Pt2LaAs2 (space group I4/mmm, #139) by DFT-r2SCAN => volume 20.2 Å³ per atom